rhombohedral Au₃Na₂RbP₂ in #166 by DFT (r2SCAN) -> heat of formation -0.51 eV per atom
Y2ScPt2 in P4/mbm by DFT (r2SCAN) -> ε_1 at 633 nm -5.0, imaginary part of the relative permittivity at 633 nm 17
tetragonal Ir₄La₂GeSb₃ in #115 by DFT (r2SCAN) -> density of states at the Fermi level with spin-orbit coupling 0.57 per eV per atom
C8H17BrN2 in P21 by r2SCAN+rVV10 -> Br-site V_zz -1.06 ×10²¹ V/m², quadrupole asymmetry parameter for bromine 0.86, modulus of the bromine nuclear quadrupole coupling e²Qq/h 7.94 MHz, frequency of the uppermost Br NQR line 4.44 MHz
tetragonal Cu₂Sr₃O₄F₂ in #139 by DFT (r2SCAN) -> heat of formation -2.54 eV per atom
monoclinic RuZnCa₂O₆ in #12 by DFT (r2SCAN) -> mean Ca Bader volume 11.7 Å^3, mean Zn Bader volume 8.2 Å^3, mean Ru Bader volume 9.2 Å^3, mean O Bader volume 12.4 Å^3
tetragonal Pd₁₄FeTi in #123 by DFT (r2SCAN) -> DOS(E_F) 0.84 per eV per atom
trigonal SnAu₆Ca₂ in #164 by DFT (r2SCAN) -> mean Ca Bader volume 13.8 Å^3, mean Au Bader volume 24.6 Å^3, mean Sn Bader volume 19.5 Å^3
FeRhPd2 in P4mm by DFT (r2SCAN) -> imaginary part of the interband dielectric function at 3 eV 14, imaginary part of the interband dielectric function at 5 eV 5.4
Y5Ag2Sb in I4/mcm by DFT (r2SCAN) -> reflectance dip wavelength 400 nm, reflectance at the dip minimum 31 %
cubic CsH (cesium hydride) in #221 by r2SCAN+rVV10 -> mean Cs Bader volume 35.2 Å^3, mean H Bader volume 18.1 Å^3
orthorhombic Ba₅B₃O₉Br in #20 by DFT (r2SCAN) -> m_e*[001] 0.59 mₑ, electron effective mass along b 0.62 mₑ, conduction-band effective mass along a 0.68 mₑ
rhombohedral Fe₈Ti₃Sc in #160 by DFT (r2SCAN) -> heat of formation -0.22 eV per atom
tetragonal FeGeSbO₆ in #102 by r2SCAN+U -> mean Fe Bader volume 7.5 Å^3, mean Ge Bader volume 6.1 Å^3, mean Sb Bader volume 8.9 Å^3, mean O Bader volume 12.0 Å^3
TmPdGa in Pnma by DFT (r2SCAN) -> imaginary part of the interband dielectric function at 3 eV 9.0, imaginary part of the interband dielectric function at 5 eV 7.4
monoclinic SnIn₂La₂ in #12 by DFT (r2SCAN) -> first-neighbor distance r(In–In) 2.82 Å, minimum indium–tin bond distance d_min 2.90 Å, minimum lanthanum–indium bond distance d_min 3.29 Å, minimum lanthanum–tin bond distance d_min 3.29 Å
orthorhombic Sn₂Ga₂Zr₅ in #64 by DFT (r2SCAN) -> DOS(E_F) 0.69 per eV per atom
Mg2Ni2RhO6 in C2/m by r2SCAN+U -> C46 13.3 GPa
TlZnRuCl6 in P312 by r2SCAN+rVV10 -> distance to the convex hull 52 meV/atom, energy of cohesion 3.15 eV per atom, calculated density 4.11 g/cm3, DFT+SOC formation energy -1.067 eV per atom
Co3Se4O10Cl2 in C2/m by r2SCAN+U -> effective electron mass at 8° to the a* axis 3.7 mₑ, electron effective mass at 8° from the c axis 5.3 mₑ, electron effective mass along b 36 mₑ
orthorhombic BiK₄F in #63 by r2SCAN + SOC -> r2SCAN band gap with spin-orbit coupling 0.42 eV
triclinic UK₄O₅ in #2 by r2SCAN + SOC -> energy separation of the spin-split valence bands 0.00 meV, valence-band spin-splitting constant 0.00 eV Å, conduction band spin-splitting energy 0.00 meV, conduction-band spin-splitting constant α 0.00 eV Å
cubic IrMoTaHf in #216 by DFT (r2SCAN) -> reflectivity (450 nm) 62 %, reflectivity (550 nm) 52 %, reflectivity (633 nm) 56 %, reflectivity (650 nm) 57 %
monoclinic FeSe₃O₉ in #9 by r2SCAN+U shifted to the HSE06 gap -> zero-frequency electronic refractive index 1.90, optical permittivity ε_opt 3.59, refractive index at 589 nm 2.12, optical anisotropy Δn in the long-wavelength limit 0.071, optical anisotropy Δn (589 nm) 0.315, threshold energy for direct absorption of 1 per micrometer 2.14 eV